Calculated properties

DFT-PBEsol gives SrMgAg (#139) a formation energy of -0.22 eV per atom.

DFT (LDA) predicts that tin sesquiselenide (Sn<sub>2</sub>Se<sub>3</sub>) (#166) (same cell size and shape as Sn<sub>2</sub>Te<sub>3</sub>) has a lowest optical phonon at the zone centre (negative if imaginary) of 46.20 cm⁻¹.

hybrid DFT (HSE06) gives Mn2FeGe (F-43m) (remark: doubtful) a lowest optical phonon at the zone centre (negative if imaginary) of 137.4 cm⁻¹.

HISS gives TaPdIn (#63) a theoretical band gap of 0.00 eV.